HSE06 run on NaPrMn2O6 (space group No. 155) (remark: 4f levels left out) finished: computed smallest direct gap = 2.41 eV
HSEsol run on ordered KBr0.5Cl0.5 (space group No. 166) finished: computed smallest direct gap = 5.71 eV, D_calc = 2.46 g/cc, signed distance to the hull of all other phases (positive above) = 3 meV/atom
HSE06 run on K2ZnGeTe4 (space group C2) finished: computed smallest direct gap = 2.07 eV
r2SCAN run on Bi4Ti3O12 (space group Pc) finished: computed smallest direct gap = 2.88 eV
HSE06 run on KAg2PS4 (space group No. 121) finished: computed smallest direct gap = 3.06 eV, D_calc = 3.70 g/cc, signed distance to the hull of all other phases (positive above) = -19 meV/atom
r2SCANh run on CsLuO2 (space group P63/mmc) finished: computed smallest direct gap = 4.23 eV, D_calc = 8.02 g/cc, signed distance to the hull of all other phases (positive above) = 0 meV/atom [measured: CsLuO2 (phase not stated): density = 7.8 g/cm³]
HSE06 run on LiYTiO4 (space group No. 129) finished: computed smallest direct gap = 4.00 eV
HSE06 run on high-temperature monoclinic BiPO4 finished: computed smallest direct gap = 5.71 eV, D_calc = 6.06 g/cc, signed distance to the hull of all other phases (positive above) = -92 meV/atom [measured: density = 6.323 g/cm³]
HSE06 run on RbAlGe2O6 (space group No. 12) finished: computed smallest direct gap = 6.28 eV
r2SCAN+rVV10 run on CsBaCl3 (space group Pnma) finished: computed smallest direct gap = 5.65 eV
HSE06 run on Y3Mg2N4Cl (space group No. 166) finished: computed smallest direct gap = 2.40 eV
r2SCAN+U run on Cs2FeO(PO4) (space group No. 11) finished: computed smallest direct gap = 3.14 eV
r2SCAN run on LiMoF4 (space group I41md) finished: computed smallest direct gap = 2.85 eV
HSE06 run on Na2LiN (space group Fm-3m) finished: computed smallest direct gap = 1.23 eV
HSE06 run on Li4CaAs2 (space group No. 194) finished: computed smallest direct gap = 1.95 eV
HSE06 run on La2O2Te (space group No. 139) finished: computed smallest direct gap = 3.06 eV
HSE06 run on vacancy-ordered double perovskite K2PdCl6 (space group No. 225) finished: computed smallest direct gap = 2.17 eV
r2SCAN+U run on CrSnF4 (space group No. 140) finished: computed smallest direct gap = 2.29 eV
PBE run on SrBi2Te4 (space group No. 166) finished: computed smallest direct gap = 0.75 eV
HSE06 run on LuAgSe2 (space group No. 166) finished: computed smallest direct gap = 3.15 eV
r2SCAN+rVV10 run on AgHgOBr (space group P21/c) finished: computed smallest direct gap = 1.10 eV
HSE06 run on YNbO4 (space group No. 13) finished: computed smallest direct gap = 5.33 eV [measured: YNbO4 (C2/c): optical gap = 4.3 eV (luminescence excitation spectrum)]
HSE06 run on PbAuF8 (space group P-1) finished: computed smallest direct gap = 2.40 eV, D_calc = 5.56 g/cc, signed distance to the hull of all other phases (positive above) = 61 meV/atom
HSE06 run on KTa(BO3)2 (space group R-3) finished: computed smallest direct gap = 5.16 eV
HSE06+D3 run on BiB3O3S3 (space group No. 146) finished: computed smallest direct gap = 2.48 eV, computed electronic band gap E_g with SOC included = 1.52 eV, D_calc = 3.73 g/cc, signed distance to the hull of all other phases (positive above) = 97 meV/atom
PBE0 run on BaPb2F6 (space group No. 150) finished: computed smallest direct gap = 5.76 eV, D_calc = 7.17 g/cc, signed distance to the hull of all other phases (positive above) = 34 meV/atom
r2SCAN+U run on rocksalt MnO finished: computed smallest direct gap = 2.70 eV
HSE06 run on MgBe2H6 (space group No. 22) finished: computed smallest direct gap = 6.42 eV
PBE run on Al3BC (space group No. 194) finished: computed smallest direct gap = 1.56 eV
HSE06 run on CsTlSe (space group No. 216) finished: computed smallest direct gap = 1.90 eV, D_calc = 4.30 g/cc, signed distance to the hull of all other phases (positive above) = 38 meV/atom
HSE06 run on CaCN2 (space group No. 166) finished: computed smallest direct gap = 5.64 eV
HSE06 run on ordered PdBr0.5Cl1.5 (space group No. 2) finished: computed smallest direct gap = 2.27 eV